formula & space group & theory & B$_{0}$ [GPa] \\
\hline
Hf$_{3}$Ni$_{8}$Zn$_{5}$ & Pm-3m, cubic & PBEsol & 172 \\
Sc$_{3}$Fe$_{2}$ & P4$_{1}$32, cubic & r²SCAN & 70 \\
silicon pyrophosphate & R-3, rhombohedral & r²SCAN & 95 \\
HgNi$_{3}$O$_{4}$ & P-3m1, trigonal & r²SCAN+U & 171 \\
TlBa2IrTa2O9 & P-3m1 & r²SCAN & 191 \\
Mn$_{3}$Pd & Immm, orthorhombic & r²SCAN & 106 \\
LiCu$_{3}$Mn$_{5}$O$_{12}$ & I2$_{1}$2$_{1}$2$_{1}$, orthorhombic & r²SCAN+U & 158 \\
AgVP$_{2}$O$_{7}$ & P2$_{1}$/c, monoclinic & r²SCAN+U & 95 \\